First-principles data

clean Si(001)-2×1, reaction SiHCl(g) → SiHCl* (addition to dangling bonds; the Si atom bridges the two sites) at neighbouring atoms of two dimers in one row (bare Ge and bare Ge), 2.36 nm² cell | HSE06-D3(BJ)//r2SCAN+rVV10 (remark: not checked against measurements; a state with two lone dangling bonds may have a lower, spin-polarized form) | reaction energy (from the separated reactants to the product) -2.87 eV
clean tungsten (110) surface, reaction Mo(NtBu)2(NMe2)2 → Mo(NtBu)2(NMe2)* + NMe2* (Mo(NtBu)2(NMe2)2 = bis(tert-butylimido)bis(dimethylamido)molybdenum) at a full inhibitor layer of bis(dimethylamino)dimethylsilane (bound by SiMe2(NMe2)2 → SiC4H12N* + C2H6N*; 1.3 per nm²), less one molecule per cell,, slab cell with a surface area of 1.48 nm² | rev-vdW-DF2//r2SCAN+rVV10 (remark: not checked against measurements; the inhibitors move aside, over an unknown barrier) | reaction energy (from the separated reactants to the adsorbed products) -3.37 eV
the reaction CH3CH2C* → CH3CHC* + H* on Sc/Si-terminated ScSi(010) (axes c < a < b) | r2SCAN+rVV10//rev-vdW-DF2 (remark: not checked against measurements; the program warned about an electronic state) | reaction energy (each species adsorbed separately) -0.10 eV
elementary step CH2C(N)CH2O* + O* → CH2C(N)CHO* + OH* on Cu(111) | optB88-vdW//rev-vdW-DF2 (remark: not checked against measurements) | reaction energy (each species adsorbed separately) -0.57 eV
elementary step Ir(CH2CHCH)(CO)3* → Ir(CO)3* + CH2CHCH* on IrAl(110) with mixed Al/Ir termination | r2SCAN+rVV10//rev-vdW-DF2 (remark: this method puts whole depositions too far uphill) | reaction energy (each species adsorbed separately) -0.29 eV
NH2/NH-terminated amorphous Si3N4 (4.3 NH2/nm², 4.3 NH/nm²), reaction Ru(dmbd)(CO)3 → Ru(dmbd)(CO)2* + CO (Ru(dmbd)(CO)3 = tricarbonyl(2,3-dimethylbutadiene)ruthenium) at a full inhibitor layer of butanal (bound by butanal → C4H8O*; 0.9 per nm²), slab cell with a surface area of 1.16 nm² | r2SCAN+rVV10 (remark: not checked against measurements; a spectator ligand has slipped on or left its metal; its edge-sharing tetrahedra may be unusually reactive; one patch of a glass that a learned potential made; the slab has a lower form) | reaction energy (from the separated reactants to the separated products) 1.41 eV
scission of surface-bound CF3C(O)2CHC(CF3)O into surface-bound CHC(CF3)O and CF3C(O)O on Ru(0001) | rev-vdW-DF2 (remark: not checked against measurements) | reaction energy (each species adsorbed separately) -0.71 eV
SiHCl2(a) → SiCl2(a) + H(a) on the Ir(111) facet | rev-vdW-DF2 (remark: not checked against measurements) | reaction energy (each species adsorbed separately) -0.91 eV
the reaction Al(CH3CH(CH3)O)(N(CH3)2)2* → Al(CH3CH(CH3)O)(N(CH3)2)* + N(CH3)2* on Al-terminated γ-TiAl(110) | r2SCAN+rVV10//rev-vdW-DF2 (remark: this method puts whole depositions too far uphill; the slab's lower magnetic state isn't used) | reaction energy (each species adsorbed separately) 0.22 eV
the reaction N2H4* → NH2NH* + H* on Mo(110) precovered with 1.7 (Cp) per nm², 1.75 nm² cell | r2SCAN+rVV10//rev-vdW-DF2 (remark: not checked against measurements) | reaction energy (each species adsorbed separately) -1.42 eV
elementary step SiCH3* + H* → CH4* + Si* on NbSi2(10-12) with Si termination | rev-vdW-DF2 (remark: not checked against measurements) | reaction energy (each species adsorbed separately) 0.63 eV
bare Pt(111), reaction Hacac → C5H7O2* + H* (by C-H scission, with further changes of bonds; Hacac = acetylacetone (enol)), 1.07 nm² cell | optB88-vdW//r2SCAN+rVV10 (remark: not checked against measurements; its electronic state is in doubt; other bonds change too) | reaction energy (from the separated reactants to the adsorbed products) -1.31 eV
reaction Ir(Cp)* + H* → Ir* + CpH* on Si-terminated IrSi(011) (axes b < a < c) | optB88-vdW//rev-vdW-DF2 (remark: this method puts whole depositions too far uphill) | reaction energy (each species adsorbed separately) 0.76 eV
dissociation of adsorbed SiH3Cl into SiH2Cl* and H* on Si-terminated CoSi2(111) | optB88-vdW//rev-vdW-DF2 (remark: not checked against measurements) | reaction energy (each species adsorbed separately) -0.88 eV
amorphous HfO2 with 6.7×10¹⁴ OH/cm², reaction PH3 → PH2* + H*, slab cell with a surface area of 1.19 nm² | r2SCAN+rVV10 (remark: not checked against measurements; one patch of a glass that a learned potential made; other bonds change too) | reaction energy (from the separated reactants to the adsorbed products) 1.16 eV
dissociation of adsorbed SiH3F into adsorbed SiH3 and an adsorbed F atom on Si-terminated MnP-type RhSi(011) (axes b < a < c) | rev-vdW-DF2 (remark: not checked against measurements) | reaction energy (each species adsorbed separately) -0.96 eV
the reaction SiCl2OH* → SiClOH* + Cl* on Si-terminated Mo3Si(110) | optB88-vdW//rev-vdW-DF2 (remark: not checked against measurements) | reaction energy (each species adsorbed separately) 0.21 eV
amorphous Al2O3 with 7.2×10¹⁴ OH/cm², reaction O-H* + HfCp(OMe)3 → O-Hf(C5H5)(OMe)2* + MeOH (HfCp(OMe)3 = (cyclopentadienyl)trimethoxohafnium), slab cell with a surface area of 1.11 nm² | r2SCAN+rVV10 (remark: not checked against measurements; one patch of a glass that a learned potential made; the slab has a lower form) | reaction energy (from the separated reactants to the adsorbed products) -1.97 eV | reaction energy (from the separated reactants to the separated products) -1.54 eV | desorption energy of the gaseous product 0.43 eV
reaction Al(CH3CH(CH2)CH3)2(acac)* → Al(CH3CH(CH2)CH3)(acac)* + CH3CH(CH2)CH3* on Al-terminated RuAl(100), acac: acetylacetonate | r2SCAN+rVV10//rev-vdW-DF2 (remark: this method puts whole depositions too far uphill) | reaction energy (each species adsorbed separately) -0.06 eV
the reaction TiCp2* → Ti(cyclo[CCHCHCHCH])(Cp)* + H* on Al-terminated Al3Ti(110) | r2SCAN+rVV10//rev-vdW-DF2 (remark: this method puts whole depositions too far uphill; a bond is so stretched that an adsorbate may be little more than its pieces) | reaction energy (each species adsorbed separately) -0.37 eV
hydroxylated m-ZrO2(-111) with 4.5 bridging OH/nm², reaction [C2H5O]* + HfCl4 → Cl* + [C2H5O]HfCl3 at a full inhibitor layer of ethanol (bound by EtOH + OH* → C2H5O* + H2O; 4.5 per nm²), less one molecule per cell,, slab cell with a surface area of 1.33 nm² | rev-vdW-DF2//r2SCAN+rVV10 (remark: not checked against measurements) | reaction energy (from the separated reactants to the separated products) -0.17 eV
the reaction SiH4* → SiH3* + H* on Si-terminated tetragonal WSi2(112) | r2SCAN+rVV10//rev-vdW-DF2 (remark: not checked against measurements) | reaction energy (each species adsorbed separately) -1.36 eV
dehydrated a-SiO2 (1.4 free OH nm⁻², strained and exposed Si), reaction O-H* + Hf(NEtMe)4 → O-Hf(NEtMe)3* + HNEtMe (Hf(NEtMe)4 = tetrakis(ethylmethylamido)hafnium), slab cell with a surface area of 1.45 nm² | optB88-vdW//r2SCAN+rVV10 (remark: not checked against measurements; one patch of a glass that a learned potential made; the path is probably at a poor site; the slab has a lower form) | reaction energy (from the separated reactants to the adsorbed products) -2.54 eV | reaction energy (from the separated reactants to the separated products) -1.92 eV | desorption energy of the gaseous product 0.62 eV
scission of surface-bound CHCCHCO into surface-bound CHCCH and CO on Rh(111) | RPBE//rev-vdW-DF2 (remark: not checked against measurements) | reaction energy (each species adsorbed separately) -0.89 eV
surface reaction AlH(acac)(ads) → AlH(ads) + acac(ads) on Al/Ni-terminated NiAl(110), acac: acetylacetonate | rev-vdW-DF2 (remark: this method puts whole depositions too far uphill) | reaction energy (each species adsorbed separately) 1.14 eV
amorphous WO3, OH coverage 4.1 nm⁻² (native WOx model), reaction O-H* + Hf(MeCp)2Me(OMe) → O-Hf(MeCp)2(OMe)* + CH4 (Hf(MeCp)2Me(OMe) = methoxo(methyl)bis(methylcyclopentadienyl)hafnium), slab cell with a surface area of 1.46 nm² | optB88-vdW//r2SCAN+rVV10 (remark: not checked against measurements; one patch of a glass that a learned potential made) | reaction energy (from the separated reactants to the adsorbed products) -3.50 eV | reaction energy (from the separated reactants to the separated products) -3.19 eV | desorption energy of the gaseous product 0.32 eV
reaction CH3N* → CH2N* + H* on Si-terminated ZrSi2(021) (axes c < a < b) | rev-vdW-DF2 (remark: not checked against measurements) | reaction energy (each species adsorbed separately) 0.21 eV
a-SiN:H with 20 at.% H (Si44N62H26 model), reaction Si-N + H2 → Si-H + H-N of one molecule with one Si-N bond, lowest among the bonds of this kind examined | r2SCAN on r2SCAN+rVV10 geometries (remark: the same calculation in r2SCAN+rVV10 missed its lab check on reaction energies; the glass is a bond-switching model) | reaction energy (from the free gas and the empty glass, negative if favourable) -0.60 eV
dissociation of adsorbed CH3NCH2 into CH3NCH* and H* on Si-terminated TaSi2(10-12) | r2SCAN+rVV10//rev-vdW-DF2 (remark: not checked against measurements) | reaction energy (each species adsorbed separately) 0.00 eV
(110) surface of niobium carrying 4.9 Cl per nm² on the terrace, etch step *NbCl4 + *Cl → NbCl5(g) (the Nb is an adatom, and takes Cl from the terrace), A = 1.23 nm² per surface cell | r2SCAN+rVV10 (remark: not checked against measurements) | reaction energy (to the separated products) 6.66 eV
O–Si bond scission of SiO* to O* + Si* over the Al/Co termination of CoAl(110) | rev-vdW-DF2 (remark: not checked against measurements) | reaction energy (each species adsorbed separately) -0.05 eV
reaction CH* → C* + H* on Al/Sc-terminated Al3Sc(111) precovered with 14.6 N per nm², lateral cell area: 1.16 nm² | rev-vdW-DF2 (remark: not checked against measurements; the surface itself rearranges; the layer rearranges into a lower form than its reference; the layer rearranges into a higher form than its reference, and a lower one may exist; the layer has a lower arrangement that the search missed; may include a further rebuilding of the surface) | reaction energy (each species adsorbed separately) -0.98 eV